First-principles data

Compound, Space group, System, Method, Result, observed
CaRu2O6, P-31m, -, hybrid DFT (HSE06), volume per atom 12.7 A^3/atom, -
Ba4As2Te, P-4, -, r2SCAN+rVV10, incompressibility 33 GPa, -
Ba2CuHgO4, P4/mmm, -, hybrid DFT (HSE06), theoretical E_g (direct) 2.47 eV, -
RuO2, Pbcn, (221) surface, DFT (r2SCAN), specific surface energy 1.50 J/m2, -
VO, P63/mmc, -, r2SCAN+U, mass per unit volume 5.57 g cm⁻³; decomposition energy (negative if stable) 34 meV atom⁻¹, "VO (cubic, defect NaCl type, Fm-3m): density 5.76 g/cm³"
monoclinic Ba₃InN₃, "P2₁/m, no. 11", -, DFT (r2SCAN), mass per unit volume 5.19 g cm⁻³; E_coh 3.90 eV/atom; DOS at E_F 0.186 per eV per atom, -
cubic FeRu₂Sc, "Fm3̄m, no. 225", -, DFT (r2SCAN), maximum local magnetic moment 3.33 μ_B; saturation magnetic polarisation J_s 0.00 T; magnitude of the spin polarization at the Fermi level 0.00 %; energy gain of the FM state over the most stable alternative spin configuration -26 meV per magnetic atom, -
monoclinic BLiO₄Si, "Pc, no. 7", -, evGW0, theoretical VBM–CBM gap 10.55 eV, -